{"formula": "Fe13O20", "sg": "I4_1/a", "xc": "r2SCAN+U", "mean atomic volume [Å^3/atom]": 11.0}